| crystal | space group | case | method | PBEsol decomposition energy ΔE_decomp (compound minus competing-phase mixture) [meV/atom] |
|---|---|---|---|---|
| orthorhombic Fe2GaB2 | Cmmm, orthorhombic | compare: mixture | PBEsol against the same mixture relaxed again | 55 |
| tetragonal Ir2PtGe7 | I4/mmm, tetragonal | compare: mixture | PBEsol against the same mixture relaxed again | 0.0 |
| tetragonal BaNiGeO | P4/nmm, tetragonal | compare: mixture | PBEsol against the same mixture relaxed again | 64 |
| orthorhombic K3Au | Cmcm, orthorhombic | compare: mixture | PBEsol against the same mixture relaxed again | 13 |
| tetragonal TbFeSi | P4/nmm, tetragonal | compare: mixture | PBEsol against the same mixture | -90 |
| hexagonal SrBeSi | P63/mmc, hexagonal | compare: mixture | PBEsol against the same mixture relaxed again | 64 |
| ScCoRuSi | F-43m | compare: mixture | PBEsol against the same mixture relaxed again | 20 |
| tetragonal TaAu2 | I4/mmm, tetragonal | compare: mixture | PBEsol against the same mixture relaxed again | -6 |